- (001)-oriented NiAu₈ surface (#139), 6.0 Å thick film: PBEsol mean nearest-neighbour distance 2.769 angstrom, film thickness (nucleus to nucleus) 4.020 angstrom, minimum interatomic distance 2.628 angstrom
- Y5PtTe4 (I4/mmm), (110) surface, 6.0 Å film: r2SCAN mean nearest-neighbour distance 2.943 angstrom, film thickness (nucleus to nucleus) 3.775 angstrom, minimum interatomic distance 2.628 angstrom
- HfIrSn, (110)-oriented slab, approximately 9 Å thick, with Pt on the outermost Ir sites: PBEsol mean nearest-neighbour distance 2.650 angstrom, vertical distance between the top and bottom atoms 7.004 angstrom, nearest-neighbour separation between a substitutional atom and the host film 2.629 angstrom
- (001)-oriented Lu₂ZrO₅ surface (#63), 10.7 Å thick film: HSE06 mean nearest-neighbour distance 2.069 angstrom, film thickness (nucleus to nucleus) 8.953 angstrom, minimum interatomic distance 1.946 angstrom
- (100)-oriented CoNbGe₂ surface (#129), 9.2 Å thick film: r2SCAN mean nearest-neighbour distance 2.472 angstrom, film thickness (nucleus to nucleus) 7.697 angstrom, minimum interatomic distance 2.282 angstrom
- (110)-oriented Ti₃TaNb surface (#12), 12.8 Å thick film: r2SCAN mean nearest-neighbour distance 2.710 angstrom, film thickness (nucleus to nucleus) 12.02 angstrom, minimum interatomic distance 2.622 angstrom
- Cu₂ZrS₃ (#11), isolated sheet, 3L: HSE06+D3 mean nearest-neighbour distance 2.337 angstrom, vertical distance between the top and bottom atoms 14.74 angstrom, mean spacing of neighbouring layers 5.826 angstrom
- (100)-oriented TaAsTe surface (#71), 5.4 Å thick film: r2SCAN mean nearest-neighbour distance 2.627 angstrom, film thickness (nucleus to nucleus) 4.361 angstrom, minimum interatomic distance 2.345 angstrom
- (010)-oriented RaMg₂S₃ surface (#71), 5.2 Å thick film: HSE06 mean nearest-neighbour distance 2.576 angstrom, film thickness (nucleus to nucleus) 2.957 angstrom, minimum interatomic distance 2.433 angstrom
- (110)-oriented Ir₂Co₂NiAl₅ surface (#10), 5.3 Å thick film: r2SCAN mean nearest-neighbour distance 2.416 angstrom, film thickness (nucleus to nucleus) 4.549 angstrom, minimum interatomic distance 2.316 angstrom
- (110)-oriented Ti₄Ru₅Sn surface (#123), 8.7 Å thick film: r2SCAN mean nearest-neighbour distance 2.566 angstrom, film thickness (nucleus to nucleus) 7.509 angstrom, minimum interatomic distance 2.519 angstrom
- (110)-oriented orthorhombic PdSn surface, 5.0 Å thick film: r2SCAN mean nearest-neighbour distance 2.688 angstrom, film thickness (nucleus to nucleus) 3.649 angstrom, minimum interatomic distance 2.644 angstrom
- (101̄1)-oriented Ca₄Ag₂Ga surface (#166), 8.8 Å thick film: r2SCAN mean nearest-neighbour distance 3.041 angstrom, film thickness (nucleus to nucleus) 7.673 angstrom, minimum interatomic distance 3.000 angstrom
- 2H-vanadium diselenide (#194), isolated sheet, 3L: rVV10 mean nearest-neighbour distance 2.529 angstrom, vertical distance between the top and bottom atoms 15.92 angstrom, mean spacing of neighbouring layers 6.349 angstrom
- (0001)-oriented Sc₄Pt₂Ag surface (#166), 22.2 Å thick film: r2SCAN mean nearest-neighbour distance 2.779 angstrom, film thickness (nucleus to nucleus) 20.60 angstrom, minimum interatomic distance 2.726 angstrom
- (101̄1)-oriented MnFe₆Ge₆ surface (#191), 7.5 Å thick film: PBEsol mean nearest-neighbour distance 2.404 angstrom, film thickness (nucleus to nucleus) 6.352 angstrom, minimum interatomic distance 2.265 angstrom